Within r²SCAN+rVV10, the (011) face of Pt4Te3Br4 (#2) is found to have an electron affinity at the semilocal level of 4.98 eV and an ionisation energy I at the semilocal level of 5.61 eV.
Within r²SCAN+rVV10, Ti5In2Al (#139) (remark: the magnetic order is undecided) is found to have a maximum local magnetic moment of 0.55 Bohr magnetons, a μ_0M_s of 0.00 T and a magnitude of the spin polarization at the Fermi level of 0.00 %.
The (0001) face of Ca2Au6Ge3 (#189) was studied in r2SCAN, where its surface energy γ equals 0.9 J/m².
Within r2SCAN, PrPdHg (#189) (remark: 4f moments left out) is found to have a net magnetization of 0.0 μ_B/atom.
The (111) face of Nb6OsPd (#200) was studied in r2SCAN, where its surface energy γ equals 2.7 J/m².
Within r²SCANh, Ag2Ga2TeS3 (#5) is found to have a computed band gap of 2.0 eV.
Within r²SCAN+U ΔSCF, scaled to measurement, Ba2MgO3 (#15) is found to have an estimated energy of the first Ce³⁺ 4f–5d absorption band of 3.04 eV.
Within a search for surface states (r²SCAN), AlSnO(BO3) (#62) (remark: may differ on a face or cut of like energy) is found to have a computed energy depth to which empty surface states extend into the bandgap of 0.00 eV, a computed intrusion of filled surface bands into the bulk gap of 0.00 eV and a computed energy range of the band gap covered by surface states of 0.00 eV.